formula & space group & system & functional & remark & result & experiment \\
\hline
rock-salt titanium carbide & - & +1.5% axial strain in the [110] direction & HSE06 & - & DOS within ~0.2 eV of EF 0.099 states/eV per atom; ΔE vs. the undeformed cell 3.199 meV atom⁻¹; applied uniaxial stress (σ > 0 for tension) 7.107 GPa & - \\
Sc2HfN2 & Immm & - & LDA & - & DOS within ~0.2 eV of EF 0.506 states/eV per atom & - \\
orthorhombic ZnAu2CaSr & No. 44 & - & AM05 & - & DOS within ~0.2 eV of EF 0.467 states/eV per atom & - \\
cubic InNi4Ge3 & No. 229 & using the Ni4AlGe3 cell parameters & r2SCAN & - & DOS within ~0.2 eV of EF 0.374 states/eV per atom; highest spin magnetic moment among all atomic sites 0.000 μ_B & - \\
V3B4 & Immm & +2% uniaxial strain along [100] & HSE06 & - & DOS within ~0.2 eV of EF 0.296 states/eV per atom; ΔE vs. the undeformed cell 6.553 meV atom⁻¹; applied uniaxial stress (σ > 0 for tension) 12.71 GPa & - \\
triclinic ZnSb (zinc monoantimonide) & No. 2 & - & LDA & - & DOS within ~0.2 eV of EF 0.111 states/eV per atom & - \\
TiZnNi6 & Cmmm & - & PBEsol & - & DOS within ~0.2 eV of EF 1.231 states/eV per atom; Voigt–Reuss–Hill shear modulus 79.38 GPa; Young's modulus E in the Hill approximation 210.9 GPa; ν (Hill average) 0.329; aggregate compressional wave velocity VP 5.986 km/s; speed of sound (shear waves, polycrystal) 3.024 km/s & - \\
AlB2-type Zn2Sc & - & - & OFR2 & - & DOS within ~0.2 eV of EF 0.631 states/eV per atom; average band velocity magnitude at EF 5.036 10⁵ m/s & - \\
Al2N & R-3m & - & HISS & - & DOS within ~0.2 eV of EF 0.134 states/eV per atom & - \\
C49-titanium disilicide & - & +2% (100) biaxial strain, out-of-plane dimension fixed & WC & - & DOS within ~0.2 eV of EF 0.276 states/eV per atom & - \\
tetragonal AgNb8 & No. 139 & (001) in-plane biaxial strain of -1% & HSE06 & - & DOS within ~0.2 eV of EF 0.759 states/eV per atom; ΔE vs. the undeformed cell 2.685 meV atom⁻¹; average of the two in-plane principal stresses (tension taken as positive) -2.493 GPa & - \\
orthorhombic PdNb & No. 51 & - & LDA & - & DOS within ~0.2 eV of EF 0.928 states/eV per atom; average band velocity magnitude at EF 3.903 10⁵ m/s & - \\
tetragonal WTa2Zr & No. 123 & - & HISS & - & DOS within ~0.2 eV of EF 1.038 states/eV per atom; average band velocity magnitude at EF 4.685 10⁵ m/s & - \\
TaAlRu3 & Cmcm & - & PBEsol & - & DOS within ~0.2 eV of EF 0.649 states/eV per atom & - \\
tetragonal Au3Ta & No. 139 & - & HSE06 & - & DOS within ~0.2 eV of EF 0.301 states/eV per atom; average band velocity magnitude at EF 6.472 10⁵ m/s & - \\
trigonal HfSeTe & No. 156 & at a pressure of 6 GPa & r²SCAN+D3(BJ)-ATM+SOC & - & DOS within ~0.2 eV of EF 0.226 states/eV per atom & - \\
hexagonal MoZnN2 & No. 186 & +3% (10-10) biaxial strain, out-of-plane dimension fixed & r2SCAN & - & DOS within ~0.2 eV of EF 0.036 states/eV per atom; ΔE vs. the undeformed cell 36.22 meV atom⁻¹; average of the two in-plane principal stresses (tension taken as positive) 16.98 GPa & - \\
orthorhombic MoP2 (molybdenum diphosphide) & No. 36 & [001], [010] shear strain component = +2.25% & PBEsol & - & DOS within ~0.2 eV of EF 0.168 states/eV per atom; ħω_p (directional average) 2.059 eV; ρ0λ averaged over transport directions 46.66 10⁻¹⁶ Ω m²; ΔE vs. the undeformed cell 3.607 meV atom⁻¹; shearing stress (τ) 3.567 GPa & - \\
tetragonal SnPt2Rh & No. 123 & +1.2% axial strain in the [110] direction & WC & - & DOS within ~0.2 eV of EF 0.638 states/eV per atom; average band velocity magnitude at EF 2.961 10⁵ m/s & - \\
cubic Al3Fe5 & No. 229 & - & HSE06 & - & DOS within ~0.2 eV of EF 0.394 states/eV per atom; spin polarization ratio near the Fermi energy -46.48 %; highest spin magnetic moment among all atomic sites 3.191 μ_B & - \\
cubic SnAlCu4 & No. 216 & - & MN15-L & doubtful & DOS within ~0.2 eV of EF 0.274 states/eV per atom & - \\
ScZrN & P-6m2 & - & PBEsol & - & DOS within ~0.2 eV of EF 0.364 states/eV per atom; Voigt–Reuss–Hill shear modulus 68.48 GPa; Young's modulus E in the Hill approximation 174.1 GPa; stiffness matrix element C11 293.1 GPa; stiffness matrix element C12 82.03 GPa; stiffness matrix element C13 44.85 GPa & - \\
B2 FeCo & No. 221 & (110) in-plane biaxial strain of -1.2% & HISS & - & DOS within ~0.2 eV of EF 0.114 states/eV per atom; spin polarization ratio near the Fermi energy 92.62 %; highest spin magnetic moment among all atomic sites 3.409 μ_B; ΔE vs. the undeformed cell 4.351 meV atom⁻¹; average of the two in-plane principal stresses (tension taken as positive) -5.266 GPa & unstrained FeCo (ordered CsCl type, Pm-3m): ordered moment 3.05 μB (for Fe, approximate) \\
trigonal AlGa2PSb2 & No. 156 & (10-10) in-plane biaxial strain of -2% & SCAN & - & DOS within ~0.2 eV of EF 0.033 states/eV per atom & - \\